Within HSE06 on r2SCAN geometries, an In atom (bonded to 5 O; 3.45 Å from the defect) at interstitial H (charge -1; as H on metal; nearest metals Ga at 1.6 Å, Zn at 3.1 Å, Zn at 3.2 Å, Ga at 3.2 Å and Zn at 3.3 Å) in low-density amorphous structure of InGaZnO₄ at 5.24 grams per cubic centimetre (remark: such values missed their lab check, which had only other elements; a learned potential made the glass; usually not the lowest form at this charge) is found to have a quadrupole coupling C_Q of ¹¹⁵In of 250 MHz.
W in an interstitial position in alpha-aluminum fluoride was studied in HSE06 hybrid DFT (remark: a lower state may be missing; not converged with the cell's size; spin-orbit coupling matters here, and is left out; less sure for a partly filled d or f shell; the host's gap may be too narrow; this method missed its lab check), where its transition level above valence band (+1/0) equals 7.00 eV, its transition level below conduction band (+1/0) equals 3.53 eV, its transition level above valence band (0/-1) equals 8.93 eV, its transition level below conduction band (0/-1) equals 1.61 eV, its transition level above valence band (-1/-2) equals 9.67 eV and its transition level below conduction band (-1/-2) equals 0.87 eV.